Ga2SiTe in I-42d, (110) surface, top layer Ga, then SiTe, from the bulk band edges; r²SCAN+rVV10; electron affinity: 3.88 eV
Bi2ZnZrO6 in R3, electron trapped by its own lattice distortion; r2SCAN meta-GGA; trapping energy: 0.66 eV; level below conduction band: 2.43 eV; distortion energy: 1.77 eV
h-BN, B-site Cd; HSE06 hybrid DFT; transition level above valence band (0/-1): 2.44 eV; transition level below conduction band (0/-1): 3.07 eV
sapphire (Al2O3), Al-site C neighboring Al-site Si; HSE06 hybrid DFT (remark: C_Al–Si_Al(-3) has rearranged away from the named sites; the host may rearrange around C_Al–Si_Al(-3)); net spin moment (charge -3): 1 μB
chalcopyrite BeGeAs2, native As interstitial; r²SCAN with HSE06 band edges; transition level above valence band (+1/0): 0.36 eV; transition level below conduction band (+1/0): 0.94 eV; transition level above valence band (0/-1): 0.66 eV; transition level below conduction band (0/-1): 0.63 eV
Nb1.5Fe0.5O5 in C2/c, configurationally random alloy; r2SCAN meta-GGA; formation energy: -2.38 eV per atom
Ta5Ni4P4 in I4/m, (110) surface, top layer Ni, then Ta; r2SCAN meta-GGA; outer atoms move out from slab middle (Ni): -0.29 Å
GaAl4Sb5 in Imm2, (010) surface, ending in GaSb over AlSb, from the bulk band edges; r²SCAN+rVV10; ionization potential: 4.96 eV